DFT results

r2SCAN meta-GGA predicts that Cl substituting for Co at the Σ9 (221)[1-10] symmetric tilt grain boundary in fluorite CoSi2 (substituted for Co where the boundary is most open, one solute atom per 1.27 nm² of grain boundary) (remark: not checked against measurements) has a segregation energy E_seg (zero: solute substituting in bulk CoSi2, negative: bound) of 0.03 eV.
r2SCAN meta-GGA predicts that Al substituting for Co at the coincidence interface of Si-terminated CoSi2(111) with N-terminated WC-type TaN(0001) (substituting for Co 0.7 Å from the interface plane, one solute atom per 0.86 nm², matched at 7:12 surface cells, rotated by 10.9°, TaN strained by -2.2% and -2.2%) (remark: not checked against measurements; an idealized interface, with no sites tried inside the TaN; a lower structure may exist; the clean interface may be only metastable; the solute relaxes over 1 Å off that site) has a segregation energy E_seg (zero: solute substituting in bulk CoSi2, negative: bound) of -2.00 eV.